When a film with its surfaces parallel to the (0001) planes of Ru (thickness ≈ 13 Å, Pt substituted for the outermost Ru) is calculated with LDA (VWN), the DOS near EF (about ±0.2 eV) is 0.946 states/eV per atom.

When the (001) surface of In (#64) (12.6 Å slab) is calculated with DFT-LDA (remark: doubtful), the DOS near EF (about ±0.2 eV) is 0.382 states/eV per atom.

We ran DFT (PBEsol) on the (100) surface of FeCo (#65) (8.4 Å slab) (remark: doubtful) and found that its DOS near EF (about ±0.2 eV) is 1.059 states/eV per atom and its DOS spin polarization near EF is -64.31 %.

When VPtSe2Te2 (Cm) is calculated with PBE+D3(BJ), the DOS near EF (about ±0.2 eV) is 0.469 states/eV per atom, the DOS spin polarization near EF is 37.38 % and the largest atomic spin magnetic moment is 1.009 μ_B.

We ran DFT (PBEsol) on ordered Ga₀.₅Al₀.₅Sb (#8) and found that its DOS near EF (about ±0.2 eV) is 0.390 states/eV per atom.

When the (001) surface of PtSrSi (#198) (12.9 Å slab) is calculated with DFT (PBEsol), the DOS near EF (about ±0.2 eV) is 0.450 states/eV per atom.

We ran revPBE on the (110) surface of WGeSi (#107) (9.3 Å slab) and found that its DOS near EF (about ±0.2 eV) is 0.599 states/eV per atom.

When a film with its surfaces parallel to the (110) planes of Ag₂Sr (approximately 8 Å thick) is calculated with DFT (PBEsol), the DOS near EF (about ±0.2 eV) is 0.490 states/eV per atom.

We ran r2SCAN meta-GGA on YTh3 (Pm-3m) and found that its DOS near EF (about ±0.2 eV) is 1.375 states/eV per atom.

We ran r2SCAN meta-GGA on a film with its surfaces parallel to the (112̄0) planes of AsP (thickness ≈ 9 Å, Ge substituted for the outermost As) and found that its DOS near EF (about ±0.2 eV) is 0.519 states/eV per atom.

When HfTi3 (Imm2) is calculated with RPBE, the DOS near EF (about ±0.2 eV) is 1.033 states/eV per atom and the mean Fermi velocity ⟨vF⟩ is 2.683 10⁵ m/s.

We ran DFT (PBEsol) on the (100) surface of MoTi₄N₅ (#12) (4.3 Å slab) and found that its DOS near EF (about ±0.2 eV) is 0.671 states/eV per atom.